Cs4Tl2PbHg8CdS16 [F222] by DFT (r2SCAN) => formation enthalpy -0.54 eV atom⁻¹
RbGa3O5 [R-3c], H interstitial (H_i) by a hydrogen-like model (on r2SCAN's band mass) (remark: a hydrogen-like estimate) => donor ionisation energy (EC − ED) 0.03 eV, trap depth of the deepest defect level, relative to the nearest band edge 0.03 eV
Si16O31 [C2] by r2SCAN+rVV10 => formation enthalpy -2.97 eV atom⁻¹
Be4HgPo4Te [I-4], H interstitial (H_i) by r2SCAN, against HSE06's band edges => donor ionisation energy (EC − ED) 1.39 eV, EA − EV 0.45 eV, trap depth of the deepest defect level, relative to the nearest band edge 0.45 eV, E_f(H_i⁺, EF = E_VBM) 1.32 eV
BaAg2GeS4 [I-42m] by DFT (r2SCAN) => calculated density 4.85 g/cm3, E_hull (compound itself excluded from the hull) -33 meV per atom, cohesive energy 3.85 eV atom⁻¹ [measured: density = 4.898 g/cm³ (tetragonal, calculated from X-ray cell)]
ScRh5 [Cmmm] by DFT (r2SCAN) => bulk modulus K 224 GPa
Pt3Zn [R-3m] by DFT (r2SCAN) => magnetization M 0.00 μB per atom
MgSnN2 [Pna21] by DFT (r2SCAN) => formation enthalpy -0.50 eV atom⁻¹
Co21PdAl17Te2 [P3m1] by DFT (r2SCAN) (remark: the magnetic order is undecided) => largest atom-resolved magnetic moment 2.21 μ_B, magnetization 0.25 T, modulus of the electron spin polarization P(EF) 25 %, energy of the lowest non-ferromagnetic order relative to the ferromagnetic state 0.0 meV per magnetic atom
LaMg2Ni9 [R-3m] by DFT (r2SCAN) => formation enthalpy -0.19 eV atom⁻¹
Pd5AuSn2 [Cmmm] by DFT (r2SCAN) => bulk modulus K 159 GPa
GdAl23ZrSi5O48 [Pm] by DFT (r2SCAN) => bulk modulus K 190 GPa